First-principles data

Within LDA, a (100) slab of CoCu8 in I4/mmm (11.3-Å-thick slab) is found to have a magnetic moment of 0.1 μB per atom.

ZrMn2B2 in I4/mmm was studied in HSE06, where its magnetic moment equals 1.1 μB per atom.

Within PBEsol+SOC, a sheet of CuC4N2H4Cl2 in C2/m (1 layer) is found to have a magnetic moment of 0.1 μB per atom.

Within r2SCAN, Co3Cu in Pmmn is found to have a magnetic moment of 1.4 μB per atom.

A (110) slab of thortveitite-type Mn2As2O7 (10.4-Å-thick slab) was studied in BLYP+U (remark: not the ground state), where its magnetic moment equals 0.9 μB per atom.

A (111) film of VPd3 (about 11 Å thick) was studied in r2SCAN, where its magnetic moment equals 0.4 μB per atom.

Within HLE17, USn3 in Pm-3m (remark: not the ground state; doubtful) is found to have a magnetic moment of 0.9 μB per atom.

A (001) slab of VAlF5 in Immm (11.3-Å-thick slab) was studied in GAM, where its magnetic moment equals 0.4 μB per atom.